crystal, symmetry, case, method, remark, result
MgO, Fm-3m, "interstitial As, charge +3", HSE, -, on-site force constant of As (softest direction) 31.8 eV/Å²; on-site force constant of As (intermediate direction) 31.8 eV/Å²; on-site force constant of As (stiffest direction) 43.5 eV/Å²
w-aluminum nitride, -, "As on the Al site (As_Al), q = -2, with off-site relaxation of the arsenic atom", r²SCAN, -, on-site force constant of As (softest direction) 12.6 eV/Å²; on-site force constant of As (intermediate direction) 13.6 eV/Å²; on-site force constant of As (stiffest direction) 14.6 eV/Å²
4H-silicon carbide, No. 186, "As on the C site (As_C), 4H host, defect with net charge +1 on the hexagonal carbon lattice site", HSE, -, on-site force constant of As (softest direction) 27.0 eV/Å²; on-site force constant of As (intermediate direction) 27.3 eV/Å²; on-site force constant of As (stiffest direction) 27.3 eV/Å²
indium gallium zinc oxide (ZnInGaO4), No. 160, "As on the In site (As_In), ordered structure, neutral charge state", HSE, -, on-site force constant of As (softest direction) 12.8 eV/Å²; on-site force constant of As (intermediate direction) 17.1 eV/Å²; on-site force constant of As (stiffest direction) 18.2 eV/Å²
zinc-blende GaAs, F-43m, -, r²SCAN, -, on-site force constant of As (in any direction) 11.4 eV/Å²
zinc-blende boron arsenide, -, -, r²SCAN, -, on-site force constant of As (in any direction) 20.2 eV/Å²
corundum-type gallium(III) oxide, -, "As on the O site (As_O), charge state -1", GGA-PBEsol, -, on-site force constant of As (softest direction) 12.5 eV/Å²; on-site force constant of As (intermediate direction) 25.1 eV/Å²; on-site force constant of As (stiffest direction) 31.8 eV/Å²
aluminum antimonide (AlSb), No. 216, "As on the Al site (As_Al), zero net charge", HSE, "from a small supercell, whose images affect the defect strongly", on-site force constant of As (softest direction) 7.3 eV/Å²; on-site force constant of As (intermediate direction) 7.5 eV/Å²; on-site force constant of As (stiffest direction) 7.6 eV/Å²
bixbyite indium(III) oxide, No. 206, "As on the O site (As_O), q = +1, with off-site relaxation of the arsenic atom", r²SCAN, -, on-site force constant of As (softest direction) 9.3 eV/Å²; on-site force constant of As (intermediate direction) 16.1 eV/Å²; on-site force constant of As (stiffest direction) 24.0 eV/Å²
monoclinic hafnia, -, "As on the Hf site (As_Hf), charge state -1", HSE, -, on-site force constant of As (softest direction) 18.8 eV/Å²; on-site force constant of As (intermediate direction) 21.7 eV/Å²; on-site force constant of As (stiffest direction) 25.6 eV/Å²
zinc-blende gallium(III) phosphide, No. 216, "As on the Ga site (As_Ga), charge state +2", GGA-PBEsol, -, on-site force constant of As (in any direction) 12.1 eV/Å²
monoclinic zirconium dioxide, -, "As on the Zr site (As_Zr), charge state -1", HSE, -, on-site force constant of As (softest direction) 18.5 eV/Å²; on-site force constant of As (intermediate direction) 21.7 eV/Å²; on-site force constant of As (stiffest direction) 25.3 eV/Å²
β-silicon nitride, -, "As interstitial (As_i), defect charge +2, spin magnetic moment 1 μ_B", HSE, "rough, as an atom is too loosely held to be harmonic", on-site force constant of As (softest direction) 1.9 eV/Å²; on-site force constant of As (intermediate direction) 7.0 eV/Å²; on-site force constant of As (stiffest direction) 7.0 eV/Å²
c-boron nitride, -, "As interstitial (As_i), charge state +3", GGA-PBEsol, -, on-site force constant of As (softest direction) 42.6 eV/Å²; on-site force constant of As (intermediate direction) 49.0 eV/Å²; on-site force constant of As (stiffest direction) 49.0 eV/Å²
C, Fd-3m, "interstitial As, charge +1, 2 unpaired electrons", GGA-PBEsol, "from a small supercell, whose images affect the defect strongly", on-site force constant of As (softest direction) 43.4 eV/Å²; on-site force constant of As (intermediate direction) 52.5 eV/Å²; on-site force constant of As (stiffest direction) 58.8 eV/Å²